Calculated properties

Compound & Symmetry & Case & Theory & Result \\
\hline
ordered InTe$_{0.5}$Se$_{0.5}$ & - & isolated sheet & DFT (PBE) & a 4.234 Å; mean nearest-neighbour distance 2.779 Å; distance between the outermost atomic planes 5.481 Å; average bond length from Te to its 3 closest atoms 2.849 Å \\
Rb2SnBr2I4 & Imm2 & - & SevenNet-0+D3(BJ) (machine-learned potential) & average volume per atom 39.0 Å^3/atom \\
monoclinic WMo$_6$ & C2/m & (001) surface, d$_{slab}$ = 15.7 Å & DFT (PBE) & mean nearest-neighbour distance 2.654 Å; slab thickness between the outermost nuclei 14.51 Å; minimum atomic pair distance r$_{min}$ 2.546 Å \\
ZrTiO4 & C2/m & (100) surface, 5.1 Å film & PET-OMAD-S (machine-learned potential) & surface energy σ 1.19 J/m^2 \\
SnGeSe2 & Pmc21 & sheet, 4 layers & rev-vdW-DF2 & cleavage energy 0.57 J/m^2 \\
rhombohedral Fe$_2$Ni$_3$ & R$\bar{3}$m & - & EAM (force field) & B$_0$ 231 GPa \\
CdZnSeTe & R3m & neutral Cd-on-Zn antisite, 28-atom cell, from the pure elements & PET-OMat-S+D3(BJ) (machine-learned potential) & formation energy 0.18 eV \\
tetragonal Fe$_2$B & - & neutral Fe vacancy (V$_{\mathrm{Fe}}$), 24-atom supercell, B-rich conditions & PET-OMat-S (machine-learned potential) & formation energy 1.57 eV \\
monoclinic IrCoGeSi & P2$_1$ & (100) surface, d$_{slab}$ = 14.1 Å & DFT (PBE) & surface energy σ 1.16 J/m^2 \\
hexagonal ordered Hf$_{0.5}$Zr$_{0.5}$N & P$\bar{6}$m2 & (11$\bar{2}$0) surface, d$_{slab}$ = 7.8 Å & PET-OMAD-S (machine-learned potential) & surface energy σ 2.53 J/m^2 \\
cubic ordered NiGa$_{0.5}$Al$_{0.5}$ & Fm$\bar{3}$m & (110) surface, d$_{slab}$ = 8.1 Å & WC & work function Φ 4.68 eV \\
orthorhombic ordered Mo$_{0.5}$W$_{0.5}$SiO$_4$ & Immm & - & DFT (PBEsol) & density ρ 6.863 g/cm3; mean nearest-neighbour distance 1.814 Å; a 5.376 Å; b lattice parameter 6.357 Å; c 6.569 Å; average bond length from Mo to its 6 closest atoms 2.025 Å \\
orthorhombic ordered PdGe$_{0.5}$Si$_{0.5}$ & Pmn2$_1$ & (100) surface, d$_{slab}$ = 7.0 Å & DFT (PBE) & work function Φ 4.38 eV \\
rhombohedral CdSnSb$_2$ & R3m & Ga on the Sn site (Ga$_{\mathrm{Sn}}$), 1 out of 7 & DFT (PBEsol) & a 4.578 Å; c 22.34 Å; average nearest-neighbor distance at the 4-coordinate dopant site 2.712 Å; relative change in volume per atom -1.598 % \\
triclinic ordered Hf$_{0.5}$Zr$_{0.5}$Br$_{3.5}$Cl$_{0.5}$ & P1 & - & optB88-vdW & heat of formation -1.84 eV atom⁻¹ \\
orthorhombic Ge$_5$Si & Imm2 & (100) surface, 6.1 Å slab, dangling bonds saturated with H & DFT (r2SCAN) & theoretical lowest direct band-gap energy E$_{dir}$ 1.731 eV \\